Computed values

Task: estimate the r2SCAN result for Ni5Sb4Se (P63/mmc).
Answer: shear modulus 31 GPa and Young's modulus (Y) 87 GPa

Task: estimate the r²SCAN+rVV10 result for K4CuIn5Se10 (Cc).
Answer: shear modulus 15 GPa and Young's modulus (Y) 36 GPa

Q: What does r2SCAN give for Na4AgPO4 (P21/c)?
A: The shear modulus is 17 GPa and the Young's modulus (Y) is 44 GPa.

Q: What does PBEsol give for NiZnGa4 (P4/mmm)?
A: The shear modulus is 31 GPa and the Young's modulus (Y) is 83 GPa.

Task: estimate the r2SCAN result for La2Ti4O11 (P63).
Answer: shear modulus 58 GPa and Young's modulus (Y) 153 GPa

Task: estimate the r²SCAN+rVV10 result for K2NiTe2 (Immm).
Answer: shear modulus 10 GPa and Young's modulus (Y) 27 GPa

Task: estimate the r²SCAN+rVV10 result for CsPrS2 (R-3m).
Answer: shear modulus 25 GPa and Young's modulus (Y) 63 GPa

Task: estimate the r²SCAN+rVV10 result for RbCuHfTe3 (Cmcm).
Answer: shear modulus 20 GPa and Young's modulus (Y) 49 GPa

Q: What does r²SCAN+U give for maricite sodium nickel orthophosphate (Pnma)?
A: The shear modulus is 50 GPa and the Young's modulus (Y) is 130 GPa.

Task: estimate the r2SCAN result for Cu2ZnTiSe4 (P-42m).
Answer: shear modulus 24 GPa and Young's modulus (Y) 63 GPa

Task: estimate the r2SCAN result for VB4 (Pnnm).
Answer: shear modulus 245 GPa and Young's modulus (Y) 544 GPa

Task: estimate the r2SCAN result for La2NdGa3Al2O12 (I41/acd).
Answer: shear modulus 89 GPa and Young's modulus (Y) 227 GPa

Q: What does r2SCAN give for NaC6 (R3m)?
A: The shear modulus is 84 GPa and the Young's modulus (Y) is 203 GPa.

Q: What does r2SCAN give for PdCu3Zn4 (I4/mmm)?
A: The shear modulus is 43 GPa and the Young's modulus (Y) is 117 GPa.

Q: What does r2SCAN give for CuAg2Ge2Si3P6 (I-42m)?
A: The shear modulus is 45 GPa and the Young's modulus (Y) is 115 GPa.

Q: What does r2SCAN give for scandium monosulphide (ScS) (P63/mmc)?
A: The shear modulus is 62 GPa and the Young's modulus (Y) is 156 GPa.

Q: What does r2SCAN give for Ag3Sb3Te2 (P4/mmm)?
A: The shear modulus is 15 GPa and the Young's modulus (Y) is 43 GPa.

Q: What does r2SCAN give for Ti2MoSi2N6 (P63/mmc)?
A: The shear modulus is 74 GPa and the Young's modulus (Y) is 183 GPa.

Q: What does r2SCAN give for EuO (Fm-3m)?
A: The shear modulus is 66 GPa and the Young's modulus (Y) is 163 GPa.

Q: What does r²SCAN+rVV10 give for Sc2GaAl5 (P4/mmm)?
A: The shear modulus is 78 GPa and the Young's modulus (Y) is 184 GPa.

Task: estimate the r2SCAN result for Ga2S3 (Cmc21).
Answer: shear modulus 25 GPa and Young's modulus (Y) 60 GPa

Task: estimate the r2SCAN result for LaSn6Ru3IrTe6 (R3).
Answer: shear modulus 51 GPa and Young's modulus (Y) 127 GPa

Task: estimate the r2SCAN result for ordered Hf0.25Zr0.75N (P3m1).
Answer: shear modulus 163 GPa and Young's modulus (Y) 403 GPa

Q: What does PBEsol give for NaCl-type indium(II) telluride?
A: The shear modulus is 17 GPa and the Young's modulus (Y) is 45 GPa.